DFT results

compound; space group; system; theory; result
rock-salt NaBr; Fm-3m; +1.12% shear strain between [110] and [001]; r2SCAN; "strain energy 0.112 meV atom⁻¹; τ 0.122 GPa"
HgMgS2; P3m1, #156; +0.75% strain applied along the [1-100] axis; r²SCAN+D3(BJ); "strain energy 0.198 meV atom⁻¹; axial stress under uniaxial loading (tensile positive) 0.355 GPa"
Ga3AlMg2O8; R-3m, #166; +4.5% shear, axes [11-20] and [1-100]; PBEsol; "strain energy 6.049 meV atom⁻¹; τ 4.215 GPa"
B2PSb; R3m, #160; +1.5% strain applied along the [0001] axis; r2SCAN; "strain energy 3.192 meV atom⁻¹; axial stress under uniaxial loading (tensile positive) 4.626 GPa"
rock-salt GaN; Fm-3m; +1% uniaxial strain along [001]; PBEsol; "strain energy 0.674 meV atom⁻¹; axial stress under uniaxial loading (tensile positive) 2.342 GPa"
AlInN2; Pmc2_1, #26; under biaxial strain of -2.4% in the (010) plane, other dimensions fixed; PBEsol; "strain energy 18.84 meV atom⁻¹; mean in-plane normal stress in the tension-positive convention -10.23 GPa"
Pb4SSe2Te; P2/m, #10; ε_biax = -0.8% in the (001) plane; PBEsol; "strain energy 0.681 meV atom⁻¹; mean in-plane normal stress in the tension-positive convention -0.507 GPa"
SnSrO3; Cmcm, #63; -1.6% strain applied along the [100] axis; rigid-ion Morse (force field); "strain energy 2.948 meV atom⁻¹; axial stress under uniaxial loading (tensile positive) -4.452 GPa"